Simulation summary

rhombohedral NbTiBaKO6 in R3m by r²SCAN -> modulus of rigidity 45 GPa, Young's modulus of elasticity 120 GPa
tetragonal Pt3PdSe4 in P42/m by r²SCAN -> modulus of rigidity 36 GPa, Young's modulus of elasticity 99 GPa
DyGaO3 in R3m by r²SCAN -> modulus of rigidity 71 GPa, Young's modulus of elasticity 188 GPa
hexagonal InN in P63mc by r²SCAN -> modulus of rigidity 56 GPa, Young's modulus of elasticity 148 GPa
Al2O3 in Cmc21 by r²SCAN -> modulus of rigidity 48 GPa, Young's modulus of elasticity 123 GPa [observed: Al2O3 (corundum, R-3c): shear modulus = 162 GPa; Al2O3 (phase not stated): Young's modulus = 400 GPa (bulk value)]
tetragonal Ni4TiH in P4/m by r²SCAN -> modulus of rigidity 91 GPa, Young's modulus of elasticity 240 GPa
monoclinic Sb2O2ClF in Pc by r²SCAN+rVV10 -> modulus of rigidity 12 GPa, Young's modulus of elasticity 30 GPa
orthorhombic ordered Hf0.5Ti0.5O2 in Pca21 by r²SCAN -> modulus of rigidity 88 GPa, Young's modulus of elasticity 228 GPa
CaLaInO2 in I4mm by r²SCAN -> modulus of rigidity 20 GPa, Young's modulus of elasticity 50 GPa
Os3O6Br4 in Pmmm by r²SCAN+rVV10 -> modulus of rigidity 49 GPa, Young's modulus of elasticity 121 GPa
cubic Sn8Cu8MgLi15 in F-43m by r²SCAN -> modulus of rigidity 38 GPa, Young's modulus of elasticity 93 GPa
hexagonal Ho2CsTe3 in P63/mmc by r²SCAN -> modulus of rigidity 21 GPa, Young's modulus of elasticity 54 GPa